First-principles data

r²SCAN+rVV10 predicts that Al4Ru6SiGe [C2/m, no. 12] (remark: doubtful: it includes the strain energy of another functional's geometry) has an energy of mixing ΔE_mix (reference states: Ru3Al2Si and Ru3Al2Ge, both in space group Cmmm) of 2.803 meV/atom.